When a hafnium vacancy paired with substitutional titanium on the hafnium site in o-HfO₂ (space group Pca2₁, no. 29) is calculated with DFT (r2SCAN) (remark: the host may rearrange around Ti_Hf–v_Hf(0); Ti_Hf–v_Hf can rearrange into a lower defect; v_Hf(0) can rearrange into a lower defect; the host may rearrange around v_Hf(0); v_Hf can rearrange into a lower defect), the binding energy ((Ti_Hf–V_Hf) (q = 0) from Ti_Hf (q = 0) + V_Hf (q = 0), positive means attraction) is 0.49 eV.

When substitutional titanium on the zirconium site paired with substitutional magnesium on the zirconium site in m-ZrO₂ is calculated with hybrid DFT (HSE06) (remark: the host may rearrange around Mg_Zr–Ti_Zr(+1); the host may rearrange around Mg_Zr(+1)), the binding energy ((Mg_Zr–Ti_Zr) (q = +1) from Mg_Zr (q = +1) + Ti_Zr (q = 0), positive means attraction) is -0.09 eV.

We ran PBE0 on substitutional gallium on the silicon site paired with substitutional carbon on the oxygen site in low quartz (SiO₂) (remark: C_O–Ga_Si(+1) has rearranged away from the named sites; C_O–Ga_Si can rearrange into a lower defect) and found that its binding energy ((C_O–Ga_Si) (q = +1) from C_O (q = +2) + Ga_Si (q = -1), positive means attraction) is 4.38 eV.

We ran hybrid DFT (HSE06) on an oxygen vacancy paired with substitutional fluorine on the oxygen site in θ-Al₂O₃ (space group C2/m, no. 12) and found that its binding energy (Fermi level at the valence band maximum, positive means attraction) is -0.73 eV, its binding energy (Fermi level in the middle of the gap, positive means attraction) is 0.21 eV, its binding energy (Fermi level at the conduction band minimum, positive means attraction) is 0.68 eV and its binding energy (neutral pair from neutral constituents, positive means attraction) is 0.83 eV.